Computed values

## orthorhombic Li2HgGeO4 in No. 31
DFT-HSE06 results
computed Eg^dir: 3.31 eV

## VP2O7 in P-1
DFT-HSE06 results
computed Eg^dir: 2.93 eV

## monoclinic Cu2MgGeO4 in No. 10
DFT-HSE06 results
computed Eg^dir: 2.57 eV
computed Eg (with SOC): 2.45 eV
theoretical density: 5.47 g/cm^3
formation energy with respect to competing phases: 18 meV atom⁻¹

## trigonal MgGa3OS4Cl in No. 164
DFT-HSE06 results
computed Eg^dir: 2.50 eV